According to PBEsol on HSE06 geometries, the In_Si-Te_Si associate in silicon (Si) (charge 0, spin 1/2, about C3v symmetry, nucleus: Si with 4 Si at 2.36 Å, 4.48 Å from the atom with the most spin, mean of 3 alike) (remark: the cell is far too small for this state; the isotropic part lacks core polarization) has an isotropic ²⁹Si hyperfine parameter A_iso of -24.1 MHz and an anisotropic ²⁹Si hyperfine constant b (A∥ = a + 2b) of 0.04 MHz.

According to HSE06, the complex formed by As replacing Si and vanadium replacing Si in 4H-silicon carbide (P6₃mc) (4H polytype, charge +1, spin 1/2, on the hexagonal site of Si and the quasi-cubic site of Si, about Cs symmetry, nucleus: Si with 4 C at 1.86 to 1.89 Å, 3.11 Å from the atom with the most spin, mean of 2 alike) (remark: the isotropic part lacks core polarization) has an isotropic ²⁹Si hyperfine parameter A_iso of -25.5 MHz and an anisotropic ²⁹Si hyperfine constant b (A∥ = a + 2b) of -1.73 MHz.

According to HSE06, a Se_N center in β-silicon nitride (P6₃/m) (charge +2, spin 1/2, on the N site with 3 Si at a mean 1.73 Å, about C3h symmetry, nucleus: Si with 4 N at 1.72 to 1.78 Å, 3.39 Å from the atom with the most spin, mean of 6 alike) (remark: the isotropic part lacks core polarization) has an isotropic ²⁹Si hyperfine parameter A_iso of 6.36 MHz and an anisotropic ²⁹Si hyperfine constant b (A∥ = a + 2b) of -0.46 MHz.